r²SCAN gives interstitial hydrogen in amorphous indium hafnium zinc oxide (In:Hf:Zn = 3:1:2) (total charge -1, r(H–In) = 1.79 Å, r(H–Hf) = 2.11 Å, r(H···O) = 2.38 Å to the nearest O) (remark: a learned potential made the glass; this method's wavenumbers just missed their lab check) a largest harmonic wavenumber of the hydrogen vibrations of 1672 1/cm and a H Bader charge of -0.48 e.
r²SCAN predicts that an O vacancy holding one H in amorphous In-Al-Zn oxide (In:Al:Zn = 3:1:2) (charge -1, with H bonded to Zn at 1.78 Å, In at 1.85 Å, In at 2.44 Å, and 2.64 Å from the nearest O) (remark: a learned potential made the glass; this method's wavenumbers just missed their lab check) has a largest harmonic wavenumber of the hydrogen vibrations of 1388 1/cm and a H Bader charge of -0.49 e.
r²SCAN gives H_i in a-In-Sc-O (In:Sc = 5:1) (charge: -1, H–In bonds: 1.88 Å and 2.03 Å, nearest O to H: 2.65 Å) (remark: a learned potential made the glass; this method's wavenumbers just missed their lab check) a largest harmonic wavenumber of the hydrogen vibrations of 1478 1/cm and a H Bader charge of -0.50 e.
r²SCAN gives an O vacancy holding one H in amorphous In-Ti oxide (In:Ti = 5:1) (total charge +1, r(H–In) = 1.94 Å, r(H–Ti) = 2.02 Å, r(H···O) = 2.56 Å to the nearest O) (remark: a learned potential made the glass; this method's wavenumbers just missed their lab check) a largest harmonic wavenumber of the hydrogen vibrations of 1231 1/cm and a H Bader charge of -0.54 e.